Computed values

r²SCAN with HSE06 band edges run on CaSn3 on O-terminated diamond(111) (remark: this method failed its lab check) finished: electron barrier = 4.18 eV, hole barrier = 1.11 eV